First-principles data

TiN (space group Fm-3m), cleavage through a sheet of Fe on Ti sites in the (100) plane, 2.79 Fe per nm² or 1 per 4 primitive cells of the plane, neutral cell, cut between atomic planes 2.12 Å apart, with Ti and N outermost on both sides by r2SCAN+rVV10 on r2SCAN geometries (remark: not checked against measurements) → change in relaxed ideal work of fracture per Fe atom (energy at the new surface minus that in the bulk, negative if embrittling) -0.21 eV, change in relaxed work of separation ΔW_sep/W_sep,0 relative to the pure crystal -2.7 %, relaxed W_sep (total for the two surfaces) 3.48 J/m2